Simulation summary

compound & space group & case & method & remark & surface energy [J/m^2] \\
\hline
RhPtO4(010) & No. 65 & 6.4 Å film & PBE & doubtful: it includes the strain energy of another functional's geometry & 0.95 \\